Calculated properties

Zr3Rh9Sn3Si2 (P-62m, hexagonal) / r2SCAN meta-GGA / electrons per atom (filled shells, Zr 4d) 2.8 / band centre from the Fermi level (filled shells, Zr 4d) -3.04 eV / electrons per atom (filled shells, Rh 4d) 8.4 / band centre from the Fermi level (filled shells, Rh 4d) -3.12 eV / electrons per atom (filled shells, Sn 5s) 1.3 / band centre from the Fermi level (filled shells, Sn 5s) -8.61 eV
MgTi2 (I4/mmm, tetragonal) / r2SCAN meta-GGA / electrons per atom (filled shells, Ti 3d) 3.0 / band centre from the Fermi level (filled shells, Ti 3d) -1.40 eV